{"formula": "cubic Ba3GaO (110) surface", "sg": "Pm-3m", "xc": "RPBE", "adsorption energy of atomic nitrogen at the GGA-RPBE level [eV]": -0.45}